Q: What does DD-RSH-CAM give for a Ti dopant on an Al site (Ti_Al) in ordered In0.25Al0.75P (P-43m) (an ordered alloy) (remark: this method missed its lab check on levels)?
A: The 300 K emission peak width (FWHM) for capture of a CBM electron by the +1 charge state is 0.30 eV.

Q: What does binary-encounter-Bethe (BEB) theory on G0W0 levels//ωB97X-D3(BJ) give for gaseous Ti(SH)4 (name: tetrakis(sulfanyl)titanium) (remark: not checked against measurements)?
A: The Maxwellian-averaged ionization rate coefficient at an electron temperature of 2 eV is 7.4e-16 m³/s, the Maxwellian-averaged ionization rate coefficient at an electron temperature of 3 eV is 5.9e-15 m³/s, the Maxwellian-averaged ionization rate coefficient at an electron temperature of 5 eV is 3.6e-14 m³/s and the Maxwellian-averaged ionization rate coefficient at an electron temperature of 10 eV is 1.7e-13 m³/s.

Q: What does HSE06 on r2SCAN geometries give for an O atom (neighbours Ga at 1.85 Å (which has 4 O), Ga at 1.88 Å (3 O), In at 2.37 Å (6 O), In at 2.62 Å (6 O); 3.55 Å from the defect) at an O vacancy holding one H (charge 0; as H on metal; the missing O was bonded to 3 Ga; nearest metals Ga at 1.7 Å, Ga at 1.9 Å, Ga at 2.2 Å, Ga at 3.0 Å and Zn at 3.4 Å) in amorphous phase of InGaZnO4 (3 K/ps quench) (remark: not checked against measurements; a learned potential made the glass; this form is never the stable one in HSE06)?
A: The isotropic hyperfine interaction constant of the ¹⁷O nucleus is -46.2 MHz, the ¹⁷O hyperfine principal value (smallest in magnitude) is -34.3 MHz, the principal ¹⁷O HFCC (middle in magnitude) is -34.8 MHz and the principal value of A(¹⁷O) with the largest magnitude is -69.5 MHz.

Task: estimate the harmonic transition-state theory on rev-vdW-DF2 result for SiHCl3* dissociation to SiHCl2* + Cl* on the (100) face of Ni-terminated δ-Ni2Si, axes chosen so that b < a < c, carrying 13.4 Si per nm² (1.05 nm² cell) (remark: this method missed its lab check on clean surfaces' barriers).
Answer: log10(kf/s⁻¹) at 200 °C 7.0, log10(kf/s⁻¹) at 300 °C 7.9, log10(kf/s⁻¹) at 400 °C 8.6 and log10 of the reaction probability per gas-surface collision at 300 °C -4.2

Q: What does harmonic transition-state theory on optB88-vdW//rev-vdW-DF2 give for the reaction CHCHCCHCHCC* → CHCHCCHCH* + C2* on Al-terminated NiAl(100) (remark: the same calculation in rev-vdW-DF2 missed its lab check on barriers)?
A: The log10(kf/s⁻¹) at 200 °C is 2.7, the log10(kf/s⁻¹) at 300 °C is 4.6, the log10(kf/s⁻¹) at 400 °C is 6.0 and the log10 of the reverse rate constant in s⁻¹ at 300 °C, per site at unit coverages is 0.9.

Q: What does r2SCAN meta-GGA give for an O atom (bonded to 3 In and 1 Ga; 3.84 Å from the defect) at an O vacancy (charge +2; the missing O was bonded to 1 In and 2 Ga; nearest metals Ga at 2.2 Å, Ga at 2.3 Å, In at 2.5 Å, Ga at 2.8 Å and Ga at 3.6 Å) in non-crystalline In-Ga oxide of metal composition In:Ga = 1:1 (remark: not checked against measurements; a learned potential made the glass; without the cell's charged background, about 0.2 eV higher per unit of positive charge; with the core hole its sign may differ)?
A: The initial-state ΔBE(O 1s) vs. the O mean in the defect-free film is 0.61 eV and the initial-state ΔBE(O 1s) vs. the same atom without the defect is 0.56 eV.

Q: What does rev-vdW-DF2 with HSE06 band edges give for O on Se's site in orthorhombic Sb2Se3 (Pnma) (on the 4c site with 3 Sb neighbours at a mean 2.76 Å, with the pure elements as reservoirs) (remark: a lower state may be missing; not checked against measurements)?
A: The E_form (EF at midgap) is -1.14 eV and the energetically most favorable charge state, Fermi level halfway between VBM and CBM is 0.00 e.

Task: estimate the r2SCAN+rVV10 result for the band of the antisymmetric N-H stretch of NH2 bonded to two Ru (one mode per cell) at the reacting site before the step NH2* → NH* + H* (earlier: NH2 is adsorbed alone) on pristine Ru(0001) (1.0 nm² cell).
Answer: mean internuclear distance r of the bonds taking part in the stretch 1.017 Å and Cartesian harmonic force constant k coupling the two atoms along their bond 39.7 eV/Å²

Task: estimate the DFT (PBEsol) result for BAs (F-43m) (in uniaxial strain normal to (110), lateral lattice held).
Answer: σ_true at 18% tensile strain 31.9 GPa, σ_true at 21% tensile strain 33.4 GPa, σ_true at 24% tensile strain 34.0 GPa, σ_true at 27% tensile strain 33.9 GPa and σ_true at 30% tensile strain 33.0 GPa

Q: What does ωB97M(2) with measured sublimation enthalpies and rev-vdW-DF2's formation energy of the solid give for the reaction Cu(hfac)(vtms)(g) + 2 Al(CH3CH(CH2)CH3)3(g) → CuAl2(s) + vtms(g) + 3/5 CF2CCHCCF(g) + 11/10 CH3CH(CH3)CH3(g) + 49/10 CH3C(CH2)CH3(g) + 2 CO(g) + 21/5 HF(g) (hfac: hexafluoroacetylacetonate, vtms: vinyltrimethylsilane, SiC5H12) (remark: the same calculation in ωB97M-V missed its lab check)?
A: The change in enthalpy on reaction, ΔH, at 298 K is 4.92 eV.

Task: estimate the PBEsol ΔSCF on r2SCAN+rVV10 geometries result for a surface Si atom (bonded to 4 O, and to C of the adsorbate; 1.4 Å below the adsorbate-free surface's top heavy atom) beside intact adsorbed (benzene)(1,3-cyclohexadiene)ruthenium on amorphous SiO2 after drying, with 1.4 free OH/nm² and exposed, strained Si centers (coverage 0.69 per nm²) (remark: its lab check passed, but had no case like this; one small patch, and a learned potential made the glass; the surface is metastable, as it has a lower form).
Answer: Si 2p3/2 core ionization energy (relative to the vacuum level of the surface with no adsorbate, calibrated using one experimental peak) 108.07 eV and XPS chemical shift of Si 2p3/2 from the substrate component -0.51 eV

Q: What does PBEsol ΔSCF on r2SCAN geometries give for a complex of a F self-interstitial and an Y dopant on a Ca site (F_i–Y_Ca) in alpha-CaF2 (charge 0, atom: F with 1 Y at 2.37 Å, 8 F at 2.41 to 2.57 Å and 5 Ca at 2.64 to 2.82 Å, part of the defect) (remark: such values missed their lab check, which had only other elements)?
A: The F 1s core-electron binding energy shift (ΔCEBE) relative to the pristine lattice is -1.31 eV.